First-principles data

intermetallic MgAg2Al2 [C2/m, No. 12] (biaxially strained by +3.6% in the (001) plane, cell otherwise fixed) was studied in EAM (force field) (remark: doubtful: it relaxed to a cell whose proportions differ from the given one's by over 8%), where its minimum optical phonon frequency ω_min at the Γ point (imaginary modes negative) equals 20.27 cm⁻¹.